a slab model of the orthorhombic Pca21 HfO2 (100) surface (free-standing, 3 cation layers) (c as the polar axis, unpassivated) was studied in HSE06 on r2SCAN+rVV10 geometries (remark: not checked against measurements; it may have no barrier to the lower form; only metastable; the k-mesh can miss a band edge), where its average bulk-based EA of the two surfaces equals 2.19 eV.